Computed values

Crystal & Symmetry & Theory & Vibrational free energy (50 K) [meV/atom] & Vibrational free energy (100 K) [meV/atom] & Vibrational free energy (200 K) [meV/atom] & Vibrational free energy (298 K) [meV/atom] & Vibrational free energy (600 K) [meV/atom] & Vibrational free energy (1000 K) [meV/atom] \\
\hline
AlZr$_6$Te$_2$ & P$\bar{6}$2m, no. 189 & DFT (r2SCAN) & 29 & 25 & 4 & -27 & -167 & -412 \\
pavonite (Bi$_3$AgS$_5$) & - & DFT (r2SCAN) & 24 & 18 & -9 & -46 & -204 & -472 \\
strontium thioindate & Cccm, no. 66 & r2SCAN+rVV10 & 33 & 29 & 9 & -21 & -155 & -392 \\
sodium monosilicide & C2/c, no. 15 & DFT (r2SCAN) & 34 & 30 & 11 & -19 & -153 & -388 \\
CoGeO3 & C2/c & r2SCAN+U & 72 & 70 & 62 & 47 & -34 & -197 \\
CrSc$_3$Mg$_2$S$_8$ & R$\bar{3}$m, no. 166 & DFT (r2SCAN) & 44 & 42 & 30 & 8 & -100 & -300 \\
ScYLa$_2$S$_6$ & P2$_1$/c, no. 14 & DFT (r2SCAN) & 34 & 31 & 13 & -15 & -144 & -374 \\
Ti$_3$Ge & I$\bar{4}$, no. 82 & DFT (r2SCAN) & 37 & 35 & 21 & -4 & -121 & -336 \\